Computed values

crystal; space group; method; magnetic moment [Bohr magnetons per atom]
Np2O4F; No. 166; r2SCAN meta-GGA; 0.71